{"formula": "ordered Cd0.2Hg0.8Te", "sg": "Cm", "case": "In substitutional on Hg (site 2 of 2), site fraction 1/12", "xc": "PBEsol", "remark": "doubtful", "energy of substitution [eV]": 0.09}
{"formula": "MnGaGe", "sg": "P4/nmm", "case": "Na substitutional on Ge, site fraction 1/8", "xc": "PBEsol", "energy of substitution [eV]": 2.07}
{"formula": "Mo3B2", "sg": "P4/mbm", "case": "La substitutional on Mo (12-fold site), site fraction 1/18", "xc": "MACE-MPA-0 (machine-learned potential)", "energy of substitution [eV]": 3.50}
{"formula": "LaRhNiAl2", "sg": "Cmme", "case": "Ir substitutional on Rh, site fraction 1/6", "xc": "BLYP", "remark": "doubtful: it includes the strain energy of another functional's geometry", "energy of substitution [eV]": -0.06}
{"formula": "HfZrCS", "sg": "P-6m2", "case": "N substituting for C, 1 in 8", "xc": "r2SCAN+SOC", "energy of substitution [eV]": -0.98}
{"formula": "MgAg2SnSe4", "sg": "I-4", "case": "Pb substituting for Ag (site 2 of 2), 1 in 8", "xc": "optB86b-vdW", "remark": "doubtful: it includes the strain energy of another functional's geometry", "energy of substitution [eV]": 0.24}
{"formula": "Y2Ni4AlSi3", "sg": "C222", "case": "Bi substituting for Si (4-fold site), 1 in 9", "xc": "PET-MAD-S 1.6 (machine-learned potential)", "energy of substitution [eV]": 1.91}
{"formula": "MgC2", "sg": "P4_2/mnm", "case": "Mo substitutional on Mg, site fraction 1/16", "xc": "MACE-MPA-0 (machine-learned potential)", "energy of substitution [eV]": 2.18}